Simulation summary

formula & space group & theory & remark & max. long-lived d moment (PM state) [μ_B] & max. d-shell μ$_{inst}$ [μ_B] & mass enhancement factor \\
\hline
VWMnGe (vanadium tungsten manganese germanide) & F$\bar{4}$3m & PBEsol+DMFT & not the ground state & 1.196 & 2.335 & 1.921 \\